We ran PBEsol on HSE06 geometries on a F–F defect pair (F_{O}–F_{O}) in sapphire (Al2O3) (charge -1, spin 1/2, about C1 symmetry, nucleus: O with 4 Al at 1.84 to 2.07 Å, 2.98 Å from the atom with the most spin) (remark: this charge is never the stable one) and found that its isotropic ¹⁷O hyperfine coupling a is -70.4 MHz, its axial ¹⁷O hyperfine coupling b (A∥ = a + 2b) is -8.33 MHz, its quadrupole coupling eQVzz/h of ¹⁷O is 2.87 MHz and its net spin on the atom (in its Voronoi cell) is 0.070 electrons.